Simulation summary

formula; space group; case; theory; remark; result
sodium- and scandium-codoped wurtzite ZnO, with 4.17% and 4.17% of cation sites occupied, respectively; -; single-domain, fully relaxed Zn₄₄Na₂Sc₂O₄₈ supercell, one special quasi-random structure; r2SCAN+rVV10; not checked against measurements; "elastic tensor component C11 200 GPa; elastic tensor component C12 128 GPa; elastic tensor component C13 114 GPa; elastic tensor component C33 194 GPa; elastic tensor component C44 36 GPa"
As1 Ga1; -; point defect Znᵢ; DD-RSH-CAM; "a lower state may be missing; this method missed its lab check on levels"; "zero-phonon line energy E_ZPL for capture of a hole by the defect with charge +1 1.05 eV; relaxation energy E_rel (hole capture, initial charge +1) 0.11 eV; luminescence band maximum for radiative capture of a hole by the defect with charge +1 0.94 eV; emission FWHM at 300 K for hole capture in charge state +1 0.18 eV"
Si–O bond cleavage in SiH₂(OSiH₃)–OSiH₃ (HSQ cluster model) by HF₂⁻ in aqueous solution; -; microsolvated by 3 extra waters, 1 mol/L etchant, associative route; r2SCAN-D4/SMD//B3LYP-D4; this method missed its lab check; "Gibbs energy of activation at 25 °C taken as the largest increase from the reactants or any preceding minimum 45.7 kJ mol⁻¹; common logarithm of the transition-state theory (TST) rate per bond per second in 1 molar etchant at 25 °C 4.8"
oxygen vacancy near the HfO₂/Si(001) interface; -; 5.2 Å into the amorphous HfO2 from interface 2, the lower (001) face of Si against HfO2, at a site bonded to 3 Hf, Fermi level at the VBM of Si, against O2 molecules; HISS; "one site in one model; not checked against measurements"; "E_f (q = +1) 5.75 eV; E_f (q = 0) 7.09 eV"
H:Si₀.₅Ge₀.₅(100)-2×1 (two H per dimer, one on each atom); -; reaction Si-H* + AlMe2(OiPr) → Si-AlMe(OiPr)* + CH4 (ligand exchange on a hydrogen-ended surface), 1.22 nm² surface cell; r2SCAN+rVV10; one random arrangement of the alloy; "ΔE_ZPE of the intrinsic activation barrier (adsorbed state → TS) -0.03 eV; ZPE correction to the transition state energy, referenced to the separated reactants -0.01 eV; zero-point vibrational energy (ZPVE) correction to the adsorption energy of the reactant before it reacts 0.02 eV; change in the reaction energy on including ZPE, for separated reactants going to separated products 0.07 eV"
Ir; Fm3̄m, cubic; intrinsic stacking fault (ISF) on (111), 3% out-of-plane tensile strain, with work against the resulting constant stress counted in the energy; LDA on r2SCAN geometries; not checked against measurements; fault energy per unit area 361 mJ/m²
gaseous SiH2(py); -; name: dihydrido(pyridine)silicon; binary-encounter-Bethe (BEB) theory on Hartree-Fock orbitals with an ωB97M-V threshold; not checked against measurements; "total electron-impact ionization cross section at the peak 16.5 Å²; electron ionization (EI) cross-section peak energy 66 eV"
gas-phase reaction Ta(NEtMe)5 + NH3 → Ta(NH2)(NEtMe)4 + HNEtMe; -; -; transition-state theory on ωB97M(2)//PBE0-D3(BJ); "not checked against measurements; the barrier from the reactants' complex may be much higher"; "log10 of the pseudo-first-order rate coefficient (s⁻¹) at 200 °C under 100 Pa of the co-reactant -1.6; log10 of the pseudo-first-order rate coefficient (s⁻¹) at 300 °C under 100 Pa of the co-reactant -1.0; log10 of the pseudo-first-order rate coefficient (s⁻¹) at 400 °C under 100 Pa of the co-reactant -0.5"